With PBEsol, we obtain for the ordered Rb₀.₅K₀.₅N₂(010) surface (C2/m) (8.9 Å thin film) a WF of 1.4 eV.
With r2SCAN, we obtain for the (110) surface of BaAu2Al3 (C2/m) (8.4 Å film) a WF of 3.3 eV.
Calculations on the V₄GaGe(101) surface (P4/mmm) (11.7 Å thin film) with PBEsol yield a WF of 3.3 eV.
Calculations on the Ru₂CoNiAl₄(100) surface (I4/mmm) (10.4 Å thin film) with HSE06 yield a WF of 4.8 eV.
With HSE12, we obtain for the (0001) surface of Po (R-3m) (12.6 Å film) a WF of 4.5 eV.
Calculations on the (10-10) surface of Mg4AuZn3 (R-3m) (6.6 Å film) with HSE06 yield a WF of 3.9 eV.
Calculations on the (110) surface of Ti3Ir (Fm-3m) (4.4 Å film) with PBEsol yield a WF of 4.2 eV.
Calculations on the CrCoPt₂(100) surface (I4/mmm) (3.7 Å thin film) with optPBE-vdW (remark: not the ground state) yield a WF of 5.2 eV.